First-principles data

Task: estimate the r2SCAN result for Cd2Ge2PAs3 (C2).
Answer: transverse sound velocity vt of the polycrystalline aggregate 2.490 km/s and elastic-constant Debye temperature TD 284.4 K

Task: estimate the PBEsol result for Al₃NiPt₄ (#139).
Answer: transverse sound velocity vt of the polycrystalline aggregate 2.484 km/s and elastic-constant Debye temperature TD 345.9 K

Task: estimate the PBEsol result for Lu2Ga2SiGe3O14 (C2/m).
Answer: transverse sound velocity vt of the polycrystalline aggregate 3.123 km/s and elastic-constant Debye temperature TD 486.2 K

Task: estimate the PET-MAD-S 1.6 (machine-learned potential) result for Ag₃SeTe₅Tl₃ (#8).
Answer: transverse sound velocity vt of the polycrystalline aggregate 1.435 km/s and elastic-constant Debye temperature TD 158.6 K

Q: What does PBEsol give for AsIn₂S₆Sb (#31)?
A: The transverse sound velocity vt of the polycrystalline aggregate is 1.720 km/s and the elastic-constant Debye temperature TD is 200.3 K.

Q: What does CHGNet 0.3.0 (machine-learned potential) give for La₂MoO₆Y (#1) (remark: not the ground state)?
A: The transverse sound velocity vt of the polycrystalline aggregate is 2.041 km/s and the elastic-constant Debye temperature TD is 272.5 K.

Task: estimate the LDA result for Pb₃SnTe₄ (#221).
Answer: transverse sound velocity vt of the polycrystalline aggregate 1.931 km/s and elastic-constant Debye temperature TD 201.4 K

Q: What does r2SCAN give for Be₂MgTe₃ (#9)?
A: The transverse sound velocity vt of the polycrystalline aggregate is 2.464 km/s and the elastic-constant Debye temperature TD is 275.5 K.